Simulation summary

Ag6Mo10O33 (space group P-1)
functional: PBE0
remark: it relaxed far from the starting structure
enthalpy of formation: -1.58 eV/atom

δ-TaN (space group Fm-3m)
functional: r2SCAN0
enthalpy of formation: -0.94 eV/atom
measured: TaN (phase not stated): formation enthalpy = -252.3 kJ/mol, or -1.307 eV/atom (298 K)

cubic double perovskite barium zinc tungstate
functional: BEEF-vdW
enthalpy of formation: -2.49 eV/atom

cotunnite-type tin dichloride
functional: r2SCAN+rVV10
enthalpy of formation: -1.22 eV/atom
measured: formation enthalpy = -325 kJ/mol (298 K)

lead tetraborate (PbB4O7) (space group Pmn21, no. 31)
functional: vdW-DF-cx
enthalpy of formation: -2.35 eV/atom
measured: formation enthalpy = -2858 kJ/mol (298 K)

Cs2HgSn3Se8 (space group P212121)
functional: MS2
enthalpy of formation: -0.64 eV/atom

plumbous fluoride (PbF2) (space group Fm-3m, no. 225)
functional: r2SCAN-L
enthalpy of formation: -2.49 eV/atom
measured: formation enthalpy = -161.6 kcal/mol (β, 298 K)

ordered Ba0.6Sr0.4TiO3 (space group C2/m, no. 12)
functional: HSE06
enthalpy of formation: -3.24 eV/atom

CaFe4Sb12 (space group Im-3)
functional: RPBE
enthalpy of formation: -0.11 eV/atom

Ruddlesden–Popper Sr3Ti2O7 (space group I4/mmm, no. 139)
functional: LDA
enthalpy of formation: -3.49 eV/atom

Li2Mo2O5(SeO3)2 (space group Pmn21, no. 31)
functional: r2SCAN+D3
enthalpy of formation: -1.73 eV/atom

defect chalcopyrite HgGa2Se4 (space group I-4)
functional: HSE06+D3
enthalpy of formation: -0.61 eV/atom